First-principles data

compound; space group; case; functional; remark; result
LuMn4Al8; C2/m; Pb on the Al site (14-fold site), substituted fraction x = 1/16; r²SCAN; -; density of states within about 0.4 eV of the Fermi level 0.570 states/eV per atom
CaCu2As2; P-3m1; Si on the As site, substituted fraction x = 1/18; GGA-PBEsol; -; density of states within about 0.4 eV of the Fermi level 0.564 states/eV per atom
HfFePd6; P4/mmm; neutral Pd vacancy (next to 4 Hf and 8 Pd), periodic cell with 32 atoms; GGA-PBEsol; -; "density of states within about 0.4 eV of the Fermi level 0.709 states/eV per atom; spin polarisation near the Fermi level -33.47 %; net spin moment of the cell 17.09 μB; largest spin moment on one atom 3.336 μB"
Ca2InBiN; P4/mmm; neutral N vacancy, periodic cell with 30 atoms; GGA-PBEsol; -; density of states within about 0.4 eV of the Fermi level 0.201 states/eV per atom
Au2Zn2In; I4/mmm; neutral In vacancy, 25-atom cell; r2SCAN+SOC; -; density of states within about 0.4 eV of the Fermi level 0.297 states/eV per atom
TiNbAlN; P-6m2; neutral Nb-on-Al antisite (next to 6 Al and 6 Ti), 32-atom cell; r²SCAN; -; density of states within about 0.4 eV of the Fermi level 0.464 states/eV per atom
InGa4N4Sb; Cm; -; GGA-PBEsol; doubtful; density of states within about 0.4 eV of the Fermi level 0.155 states/eV per atom
CaCuBN; P4/nmm; neutral B vacancy, periodic cell with 32 atoms; r²SCAN; -; density of states within about 0.4 eV of the Fermi level 0.251 states/eV per atom